crystal & space group & theory & result \\
\hline
hexagonal CsLi(NH2)2 & P6222, no. 180 & r²SCAN & optical dielectric constant 2.88; ionic permittivity 9.26; refractive index 1.70; optical birefringence 0.060; sub-bandgap reflectance 0.067; electronic polarizability volume 8.81 Å³ per formula unit \\
monoclinic CsSbO2 & C2/c, no. 15 & HSE06 & optical dielectric constant 3.27; refractive index 1.81; optical birefringence 0.222; sub-bandgap reflectance 0.083; electronic polarizability volume 9.92 Å³ per formula unit \\
tetragonal sodium copper oxide NaCuO & I4/mmm, no. 139 & HSE06 & optical dielectric constant 3.67; refractive index 1.92; optical birefringence 0.154; sub-bandgap reflectance 0.099; electronic polarizability volume 5.02 Å³ per formula unit \\
orthorhombic nickel tellurite (NiTeO3) & Pnma, no. 62 & HSE06 & optical dielectric constant 5.04; refractive index 2.24; optical birefringence 0.156; sub-bandgap reflectance 0.147; electronic polarizability volume 8.04 Å³ per formula unit \\
tetragonal lithium zinc thiophosphate (LiZnPS4) & I-4, no. 82 & HSE06 & optical dielectric constant 4.35; refractive index 2.08; optical birefringence 0.009; sub-bandgap reflectance 0.124; electronic polarizability volume 18.8 Å³ per formula unit \\
orthorhombic In2CrSbO8 & Cmmm, no. 65 & HSE06 & optical dielectric constant 5.59; refractive index 2.36; optical birefringence 0.434; sub-bandgap reflectance 0.164; electronic polarizability volume 20.2 Å³ per formula unit \\
orthorhombic zirconium trisulfide (ZrS3) & Cmcm, no. 63 & HSE06 & optical dielectric constant 6.39; refractive index 2.53; optical birefringence 0.536; sub-bandgap reflectance 0.187; electronic polarizability volume 13.1 Å³ per formula unit \\
monoclinic Ca4Al2Si2O11 & C2, no. 5 & r²SCAN & optical dielectric constant 3.21; ionic permittivity 12.4; refractive index 1.79; optical birefringence 0.023; sub-bandgap reflectance 0.081; electronic polarizability volume 20.7 Å³ per formula unit \\